Computed values

Within one-shot HSE06 on r2SCAN+rVV10 orbitals and geometries, an unsupported ultrathin film of rutile-phase TiO2 (P42/mnm) consisting of 6 cation planes parallel to (101) (both faces substituted, each with 2 × (NH instead of O) per 50 Å², 2×1 cell) (remark: not checked against measurements; these methods wrongly put other TiO2 phases below rutile) is found to have an energy relative to the bulk rutile (P42/mnm) phase and free NH3 and H2O at 0 K of 348.0 meV per cation.